Computed values

At the r2SCAN ΔSCF on r2SCAN+rVV10 geometries level, an Al atom (bonded to 3 O and Al of the surface) of the adsorbed product of the step O-H* + (O)2AlEt* → (O)3Al* + C2H6 (earlier: AlEt3 monomer binds at O-H and loses Et as C2H6, then the grafted group loses Et as C2H6 to another O-H) on hydroxylated (0001) surface of α-Al<sub>2</sub>O<sub>3</sub> with a bridging OH density of 15.3 nm⁻² (coverage = 0.73/nm2) (remark: its lab check passed, but had no case like this; the product may have lower forms) shows an Al 2p3/2 BE shift from the substrate signal of -0.09 eV, an Al 2p3/2 XPS shift due to initial-state effects, measured from the substrate's own peak of -0.35 eV and a final-state contribution to the Al 2p3/2 core-level shift relative to the substrate peak of 0.26 eV.
According to PBEsol ΔSCF on r2SCAN+rVV10 geometries, an Al atom (in C2H4Al; bonded to 2 C, and to 2 O of the surface) of the adsorbed product of the step O-AlEt2* → O-Al(CH2CH2)* + C2H6 (earlier: AlEt3 monomer binds at O-H and loses Et as C2H6) on OH-terminated α-cristobalite SiO<sub>2</sub>(101) bearing 4.9 single Si–OH groups per square nanometer (coverage = 0.61/nm2) (remark: not checked against measurements; the product may have lower forms) has an Al 2p3/2 core-electron binding energy shift (ΔCEBE) from Al attached to 3 C in gaseous Al(C2H5)3 of 0.27 eV.
According to r2SCAN ΔSCF on r2SCAN+rVV10 geometries, a surface Al atom (bonded to 3 N, and to N of the adsorbate; 0.1 Å above the adsorbate-free surface's top heavy atom; Al-N 1.81 to 1.93 Å, Al-adsorbate N 1.93 Å) beside reacted Sn(NMe2)4 (split into C4H12N2Sn (on Al and N), C2H6N (on Al and N) and C2H6N (on Al)) on bare AlN (10-10) substrate (coverage = 0.59/nm2) (remark: its lab check passed, but had no case like this; other products may be lower) has an Al 2p3/2 BE shift from the substrate signal of -0.27 eV, an Al 2p3/2 XPS shift due to initial-state effects, measured from the substrate's own peak of -0.35 eV and a final-state contribution to the Al 2p3/2 core-level shift relative to the substrate peak of 0.08 eV.